Formula; Space group; Method; Theoretical energy gap [eV]
ordered Sn0.125Si0.375Ge0.5; P-4m2, no. 115; GLLB-SC; 0.55
Ge2Bi2Te5; Cm; GW (G0W0 from PBE); 0.43